Computed values

Ba2SrZrTi2O9 (P-3m1) by GGA-PBEsol => mean electronic relative permittivity 5.894, long-wavelength refractive index (mean over directions) 2.428, birefringence (extraordinary less ordinary index) -0.004
GeSiN2O (Cm) by GGA-PBEsol => mean electronic relative permittivity 3.738, long-wavelength refractive index (mean over directions) 1.933
ScIn2AlO6 (R3) by GGA-PBEsol => mean electronic relative permittivity 4.554, long-wavelength refractive index (mean over directions) 2.134, birefringence (extraordinary less ordinary index) -0.072
NaLiZn3Te4 (P-43m) by GGA-PBEsol (remark: doubtful) => mean electronic relative permittivity 8.143